Calculated properties

When Ga3La2Eu (No. 123) is calculated with DFT (PBEsol), the average volume per atom is 25.2 Å³ per atom.

When Y3Cd2Ag (P4/mmm) is calculated with HSE06 hybrid DFT, the average volume per atom is 25.7 Å³ per atom.

When TaAu (P4/nmm) is calculated with DFT (PBEsol), the elastic Debye temperature θD is 154.4 K.

When MnIrZrMg (No. 216) is calculated with r2SCAN+SOC, the near-Fermi-level density of states (DOS, window half-width ≈ 0.2 eV) is 0.320 states/eV per atom, the largest atomic spin magnetic moment is 4.006 μ_B and the maximum magnitude of the site-projected orbital moment is 0.025 μ_B.

We ran HSE06 hybrid DFT on Fe3Se (No. 63) and found that its near-Fermi-level density of states (DOS, window half-width ≈ 0.2 eV) is 0.307 states/eV per atom, its spin polarization around the Fermi energy is -35.40 % and its largest atomic spin magnetic moment is 3.263 μ_B.

When Ti3HfN2 (No. 38) is calculated with HSEsol, the calculated E_gap is 0.00 eV.

When GaNaRb2I4 (No. 10) is calculated with HSE06 hybrid DFT, the calculated lowest direct bandgap is 3.891 eV.

When GaZr2N (No. 166) is calculated with r2SCAN meta-GGA (remark: without LO-TO splitting), the highest optical phonon frequency at Γ is 503 cm^-1.